PBEsol run on LuYLi6As4 (C2/m), +3% biaxial strain in the (100) plane, other dimensions held finished: strain energy Es = 13.77 meV atom⁻¹, mean in-plane normal stress in the tension-positive convention = 4.139 GPa
OFR2 run on LaYSiSe (R3m) finished: electronic density of states near the Fermi level (within about 0.2 eV) = 0.271 states/eV per atom, avg. Fermi velocity vF = 3.585 10⁵ m/s